compound & space group & system & method & remark & result \\
\hline
tetragonal LaRu2SiAs & No. 107 & (001) in-plane biaxial strain of +1%, no out-of-plane cell relaxation & LDA+SOC & - & average DOS within approximately ±0.2 eV of the Fermi level 0.457 states/eV per atom \\
HfNbPtS6 & P3m1 & - & OFR2 & doubtful: it includes the strain energy of another functional's geometry & heat of formation -1.11 eV per atom \\
orthorhombic ScWN3 & No. 40 & lattice fixed to that of YWN3 & HSE & - & calculated E_gap 2.00 eV \\
rhombohedral NaAgYInI6 & No. 146 & biaxially strained by -2% in the (0001) plane & r²SCAN & - & V/N 39.3 Å3/atom \\
tetragonal NiAu & No. 129 & external pressure of 6 GPa & WC & - & net magnetic moment μ 0.23 μ_B/atom \\
triclinic FrRuCl2F4 & No. 2 & - & LDA & not the ground state; doubtful: it includes the strain energy of another functional's geometry & mixing energy relative to FrRuF6 and FrRuCl6 in the R-3 structure 7.826 meV atom⁻¹ \\
monoclinic Sn3Si3Ge2 & No. 8 & - & PBEsol+SOC & doubtful: it includes the strain energy of another functional's geometry & heat of formation 0.13 eV per atom \\
monoclinic BaSrSn2S4 & No. 10 & - & r²SCAN & - & V/N 27.8 Å3/atom \\
tetragonal LaSi2NbO8 & No. 82 & - & vdW-DF-C09 & doubtful: it includes the strain energy of another functional's geometry & heat of formation -2.99 eV per atom \\
HfW2TiO8 & Imm2 & on the lattice of HfZr2TiO8 & GGA-PBEsol & - & net magnetic moment μ 0.02 μ_B/atom \\
NaSrRhF6 & P312 & - & AM05 & - & V/N 15.3 Å3/atom \\
cubic Mn2CoSn & No. 216 & - & MS-PBEl & - & calculated E_gap 0.00 eV \\
rhombohedral Cd4Se3Te & No. 166 & - & PET-MAD-S 1.6 (machine-learned potential) & - & V/N 24.2 Å3/atom \\
Eu2O2Se & P-3m1 & -2% uniaxial strain along [11-20] & SevenNet-l3i5 (machine-learned potential) & - & V/N 19.3 Å3/atom \\
rhombohedral Cs2Rb2BeAsP & No. 160 & - & r²SCAN & - & mass density 3.277 g/cm³; mean distance to the closest neighbouring atom 2.931 angstrom; lattice parameter along the a axis 5.945 angstrom; c-axis lattice parameter 27.40 angstrom; ⟨dNN⟩ for P 1.982 angstrom; ⟨dNN⟩ for As 2.081 angstrom \\
IrNiCu2 & P4mm & - & revTPSS & - & average DOS within approximately ±0.2 eV of the Fermi level 1.030 states/eV per atom; mean Fermi speed 2.787 10⁵ m/s \\
CuIrSiS4 & Imma & - & DD-RSH-CAM & - & calculated E_gap 2.14 eV \\
orthorhombic TiAgAl & No. 71 & - & EAM (force field) & without LO-TO splitting & highest optical phonon frequency at Γ 284 cm⁻¹ \\
Y4SbS3 & I4/mmm & - & HSE & - & lowest Γ-point phonon frequency excluding acoustic modes (imaginary reported as negative) 64.64 cm⁻¹ \\
Cd2STe & R-3m & at 2 GPa & LDA & - & lowest Γ-point phonon frequency excluding acoustic modes (imaginary reported as negative) 72.02 cm⁻¹ \\
ε-tetramanganese nitride & - & - & HSE & without LO-TO splitting & highest optical phonon frequency at Γ 554 cm⁻¹ \\
LiSr2NS & P4/mmm & on the lattice of LiCa2NS & HSE & doubtful & calculated lowest direct bandgap 0.827 eV \\
cubic CoAl2 & No. 225 & - & PET-OMAD-S (machine-learned potential) & - & bulk modulus 113 GPa \\
hexagonal TaNb2AlB8 & No. 191 & - & r²SCAN & - & V/N 9.1 Å3/atom \\